Calculated properties

r²SCAN+SOC predicts that valence-band holes in KAlAs2O7 (#2) (remark: The holes are so heavy that they may hop rather than move in bands, which the calculation assumes) has a Seebeck coefficient at 300 K (doping 1e+18 per cm³) of 714 μV/K, a Seebeck coefficient at 300 K (doping 1e+19 per cm³) of 515 μV/K, a Seebeck coefficient at 300 K (doping 1e+20 per cm³) of 318 μV/K and a Seebeck coefficient at 300 K (doping 1e+21 per cm³) of 128 μV/K.

HSE06+SOC gives electron carriers in Al4(P2S6)3 (#5) a Seebeck coefficient at 300 K (doping 1e+18 per cm³) of -551 μV/K, a Seebeck coefficient at 300 K (doping 1e+19 per cm³) of -355 μV/K, a Seebeck coefficient at 300 K (doping 1e+20 per cm³) of -174 μV/K and a Seebeck coefficient at 300 K (doping 1e+21 per cm³) of -49 μV/K.

r²SCAN+SOC gives valence-band holes in WMo3Te2S6 (#187) (remark: The undoped crystal's own electrons and holes change the coefficient by 10 μV/K or more up to 10²⁰ per cm³ at 300 K, up to 10²⁰ at 600 K and up to 10²¹ at 900 K, and the second set's often at heavier doping and lower temperature too. Those values, of which some even have their sign reversed, hang on the overlap, and on giving electrons and holes the same relaxation time. r2SCAN can close a real gap) a Seebeck coefficient at 300 K (doping 1e+18 per cm³) of 21 μV/K, a Seebeck coefficient at 300 K (doping 1e+19 per cm³) of 22 μV/K, a Seebeck coefficient at 300 K (doping 1e+20 per cm³) of 34 μV/K and a Seebeck coefficient at 300 K (doping 1e+21 per cm³) of 15 μV/K.

HSE06+SOC gives electron carriers in CaNb2O6 (#12) a Seebeck coefficient at 300 K (doping 1e+18 per cm³) of -565 μV/K, a Seebeck coefficient at 300 K (doping 1e+19 per cm³) of -368 μV/K, a Seebeck coefficient at 300 K (doping 1e+20 per cm³) of -182 μV/K and a Seebeck coefficient at 300 K (doping 1e+21 per cm³) of -61 μV/K.